First-principles data

ferroelectric orthorhombic HfO2, (Sc_Hf + H_i) complex, charge -1, spin 1/2, about C1 symmetry, nucleus: Sc with 7 O at 2.11 to 2.31 Å and 1 H at 2.39 Å, part of the defect, 2.39 Å from the atom with the most spin | DFT-HSE06 (remark: transition-metal guests' couplings missed their lab check; this charge is never the stable one; the electron may be partly the host's own) | smallest-magnitude principal value of the ⁴⁵Sc hyperfine tensor -3.04 MHz | scandium-45 principal hyperfine parameter of second-largest magnitude -3.49 MHz | principal ⁴⁵Sc hyperfine coupling constant (largest in magnitude) -4.75 MHz | core-polarisation contribution to A_iso(⁴⁵Sc) -0.74 MHz